formula, symmetry, case, method, lattice constant a [Å], lattice constant b [Å], lattice constant c [Å], mean distance from the doped site to its 4 nearest neighbours [Å], change in volume per atom [%]
Ni2Zr2P3, P-1, "Fe substituting for Ni (FeNi) (site 1 of 2), 1/8 substitution", r²SCAN, 3.638, 6.981, 8.832, 2.176, -0.104